{"formula": "MoTaS₂Se₂", "sg": "P6̄m2, No. 187", "case": "+4.5% [112̄0]/[11̄00] shear strain", "xc": "PBE+D3(BJ)", "DOS within ~0.2 eV of EF [states/eV per atom]": 0.451, "energy relative to the unstrained structure [meV/atom]": 8.701, "shear stress σs [GPa]": 3.175}
{"formula": "ordered Ba₀.₅Ca₀.₅NbO₃", "sg": "P4mm, No. 99", "xc": "SCAN", "DOS within ~0.2 eV of EF [states/eV per atom]": 0.254}
{"formula": "NbBSi2", "sg": "R3m", "xc": "DFT-PBEsol", "DOS within ~0.2 eV of EF [states/eV per atom]": 0.409, "avg. Fermi velocity vF [10⁵ m/s]": 5.334}
{"formula": "YbTe", "sg": "Fm3̄m, No. 225", "xc": "PBE+SOC", "DOS within ~0.2 eV of EF [states/eV per atom]": 1.202, "avg. Fermi velocity vF [10⁵ m/s]": 1.027}
{"formula": "Mo3Ru5", "sg": "Pmm2", "case": "+3% biaxial strain in the (001) plane", "xc": "BLYP", "DOS within ~0.2 eV of EF [states/eV per atom]": 1.078}
{"formula": "hcp Fe", "xc": "DFT-PBE", "DOS within ~0.2 eV of EF [states/eV per atom]": 1.139, "avg. Fermi velocity vF [10⁵ m/s]": 3.916}
{"formula": "B2 CoAl", "sg": "Pm3̄m, No. 221", "xc": "RPBE", "DOS within ~0.2 eV of EF [states/eV per atom]": 0.464, "avg. Fermi velocity vF [10⁵ m/s]": 2.992, "shear modulus (VRH average) [GPa]": 104.8, "VRH Young's modulus [GPa]": 259.8, "C11 [GPa]": 258.7, "C12 [GPa]": 120.7, "lab value": "Young's modulus = 300 GPa"}
{"formula": "PdNi₆", "sg": "R3̄, No. 148", "case": "+0.75% [11̄00]/[0001] shear strain", "xc": "DFT-PBE", "DOS within ~0.2 eV of EF [states/eV per atom]": 1.712, "DOS spin polarization near EF [%]": -80.06, "largest on-site spin moment [Bohr magnetons]": 0.688, "energy relative to the unstrained structure [meV/atom]": 0.145, "shear stress σs [GPa]": 0.516}
{"formula": "NbSiC₂", "sg": "R3m, No. 160", "case": "under uniaxial strain of +1.5% in the [11̄00] direction", "xc": "DFT-PBEsol", "DOS within ~0.2 eV of EF [states/eV per atom]": 0.446, "avg. Fermi velocity vF [10⁵ m/s]": 3.478, "energy relative to the unstrained structure [meV/atom]": 2.373, "uniaxial stress (tension positive) [GPa]": 4.702}
{"formula": "InBSeF₄", "sg": "F4̄3m, No. 216", "xc": "DFT (LDA)", "remark": "doubtful", "DOS within ~0.2 eV of EF [states/eV per atom]": 0.092}
{"formula": "Mo₂Co", "sg": "Fm3̄m, No. 225", "xc": "DFT-PBE", "DOS within ~0.2 eV of EF [states/eV per atom]": 1.365, "avg. Fermi velocity vF [10⁵ m/s]": 3.207}
{"formula": "FePtNi₃", "sg": "I4mm, No. 107", "case": "+1% (001) biaxial strain", "xc": "DFT-PBE", "DOS within ~0.2 eV of EF [states/eV per atom]": 1.365, "DOS spin polarization near EF [%]": -68.55, "largest on-site spin moment [Bohr magnetons]": 2.772, "energy relative to the unstrained structure [meV/atom]": 1.804, "average in-plane stress (tensile positive) [GPa]": 2.162}